Simulation summary

Q: What does LDA give for the (100) surface of YCoSn (Pnma) (14.4 Å film) (remark: doubtful: it includes the strain energy of another functional's geometry)?
A: The surface formation energy is 1.62 J/m2.

Q: What does r2SCAN+SOC give for La2Pd3Zn6(10-10) (P-62m) (t_film = 19.8 Å)?
A: The calculated bandgap is 0.00 eV.

Q: What does vdW-DF2 give for La2Lu4IrTe2 (Amm2)?
A: The ΔHf is -0.65 eV per atom.

Task: estimate the HSE06 result for Sb(Te) in CsRbTeSe (P3m1) (1 of 9 replaced) (remark: doubtful: the k-points may have missed a band edge, or a crossing of bands).
Answer: calculated largest eigenvalue gap in the neighborhood of the Fermi level 0.907 eV and calculated gap between the highest occupied and lowest unoccupied levels 0.907 eV

Q: What does PBEsol give for GaSb(100) (I-4m2) (t_film = 8.2 Å)?
A: The E_vac − EF is 4.49 eV.
Experiment gives GaSb (F-43m) a work function of 4 eV (single crystal, (100) face, p-type).

Task: estimate the r2SCAN+SOC result for Pt substituting for Ag in AgGa2Al5 (C2/m) (1 in 4).
Answer: electronic density of states near the Fermi level (within about 0.4 eV) 0.325 states/eV per atom

Q: What does r2SCAN+D3(BJ)-ATM give for CsVSe2(100) (C2/c) (t_film = 10.5 Å)?
A: The electronic density of states near the Fermi level (within about 0.2 eV) is 0.469 states/eV per atom, the degree of spin polarisation around EF is 99.96 % and the maximum site-projected spin moment is 2.038 μB.

Q: What does LDA give for Au2InSn(11-20) (R3m) (t_film = 4.0 Å) (remark: doubtful)?
A: The electronic density of states near the Fermi level (within about 0.2 eV) is 0.442 states/eV per atom.

Task: estimate the r2SCAN result for a substitutional vanadium impurity at the Ca site in K2NiF4-type Ca2SiO4 (I4/mmm) (1 of 10 replaced).
Answer: substitutional energy 3.70 eV

Task: estimate the r2SCAN result for a neutral Ti vacancy in Ti4TaN4 (I4/m) (36-atom cell, from the pure elements).
Answer: E_f 3.66 eV

Task: estimate the TM result for Cl(Te) in ScTeS (Cmcm) (1 of 12 replaced) (remark: doubtful: it includes the strain energy of another functional's geometry).
Answer: substitutional energy -1.43 eV

Task: estimate the r2SCAN result for La2Ni2Ga(010) (C2/c) (t_film = 11.0 Å).
Answer: surface formation energy 1.12 J/m2

Q: What does r2SCAN give for CaZrO3(11-20) (R3c) (t_film = 5.6 Å)?
A: The IP is 5.89 eV.

Task: estimate the HSE12s result for CaPd2Au4 (I4/mmm).
Answer: calculated bandgap 0.00 eV

Task: estimate the OFR2 result for La2Pt3AgSn4 (P-4m2).
Answer: electronic density of states near the Fermi level (within about 0.4 eV) 0.458 states/eV per atom

Task: estimate the r2SCAN result for Mo4C3Si (Pmm2).
Answer: electronic density of states near the Fermi level (within about 0.4 eV) 0.348 states/eV per atom

Task: estimate the PBEsol result for Pt2NiSi4(11-20) (R-3m) (t_film = 3.8 Å).
Answer: electronic density of states near the Fermi level (within about 0.2 eV) 0.349 states/eV per atom

Q: What does PBEsol+DMFT give for Ag substituting for Rh in MgRh2In (Fm-3m) (1 in 16)?
A: The maximum dynamically screened moment of a d shell in the paramagnetic state is 0.043 μB and the maximum equal-time d-shell moment is 1.083 μB.

Q: What does PBEsol give for the (100) surface of SrAgZnSi2 (I-4m2) (4.3 Å film) (remark: doubtful)?
A: The electronic density of states near the Fermi level (within about 0.2 eV) is 0.328 states/eV per atom.

Task: estimate the HSE06 result for the (001) surface of Ti3VC3 (Cmcm) (4.3 Å film) (remark: doubtful: it includes the strain energy of another functional's geometry).
Answer: surface formation energy 1.88 J/m2

Task: estimate the MACE-MPA-0 (machine-learned potential) result for PdNiIn2 (Fm-3m) (remark: without LO-TO splitting).
Answer: highest phonon wavenumber at q = 0 (without LO–TO splitting) 144 cm-1

Task: estimate the PBEsol result for Zn substituting for Ni (site 3 of 5) in Ni12Sn3Bi (P4/mmm) (8.33% Zn).
Answer: electronic density of states near the Fermi level (within about 0.4 eV) 0.692 states/eV per atom

Q: What does r2SCAN give for neutral Va(Cr) in CrAlF6 (P-31c) (48-atom supercell, referenced to the pure elements) (remark: doubtful)?
A: The E_f is 13.89 eV.

Task: estimate the PBEsol result for Pb6S5Te(100) (C2/m) (t_film = 10.4 Å).
Answer: surface formation energy 0.46 J/m2